crystal; functional; remark; reaction enthalpy at 298 K [kJ/mol]; Gibbs energy of reaction at 100 °C and 1 bar [kJ/mol]; Gibbs energy of reaction at 200 °C and 1 bar [kJ/mol]; Gibbs energy of reaction at 300 °C and 1 bar [kJ/mol]; Gibbs energy of reaction at 400 °C and 1 bar [kJ/mol]
metathesis reaction Nb(C₂H₅)F₄ + Zn(C₂H₅)₂ → Nb(C₂H₅)₂F₃ + Zn(C₂H₅)F in the gas phase; ωB97M-V//ωB97X-D3(BJ); not checked against measurements; 44.1; 49.9; 50.8; 51.6; 52.3